First-principles data

compound	system	theory	remark	result
Ga_Al defect near the Al2O3-on-Al0.25Ga0.75N(0001) interface	1.7 Å inside the a-Al2O3 layer, measured from interface 1 with the Ga-face (0001) of Al0.25Ga0.75N, site bonded to 5 O atoms	HSE06	one site in one model; a metastable level; this method missed its lab check; includes rebonding	Franck–Condon (vertical) charge transition level, -2 → -1, above the Al0.25Ga0.75N valence band edge 2.26 eV; E_relax after vertical transition (-2 → -1) 1.38 eV; mass-weighted distortion ΔQ (-1/-2) 4.6 amu^½ Å
N_O near the SiO2/Al0.25Ga0.75N polar-face interfaces	2.5 Å inside the a-SiO2 layer, measured from interface 2 with the N-face (000-1) of Al0.25Ga0.75N, site bonded to 2 Si atoms	HSE06	one site in one model; this method missed its lab check; includes rebonding	Franck–Condon (vertical) charge transition level, 0 → -1, above the Al0.25Ga0.75N valence band edge 4.09 eV; E_relax after vertical transition (0 → -1) 1.72 eV; Franck–Condon (vertical) charge transition level, -1 → 0, above the Al0.25Ga0.75N valence band edge 0.80 eV; E_relax after vertical transition (-1 → 0) 1.57 eV; mass-weighted distortion ΔQ (0/-1) 9.3 amu^½ Å
an Al vacancy near the interface of Si3N4 on the polar faces of Al0.25Ga0.75N	3.9 Å into the Al0.25Ga0.75N from interface 2, the N face, (000-1), of Al0.25Ga0.75N against Si3N4, at a site bonded to 4 N	HSE06	one site in one model; a nearby site is lower; a lower state of another sort isn't counted; the defect moves or rebonds away from this site; not converged with the cell's size; this method missed its lab check; includes rebonding	Franck–Condon (vertical) charge transition level, -2 → -3, above the Al0.25Ga0.75N valence band edge 3.37 eV; E_relax after vertical transition (-2 → -3) 0.99 eV; Franck–Condon (vertical) charge transition level, -3 → -2, above the Al0.25Ga0.75N valence band edge 1.67 eV; E_relax after vertical transition (-3 → -2) 0.70 eV; mass-weighted distortion ΔQ (-2/-3) 20.1 amu^½ Å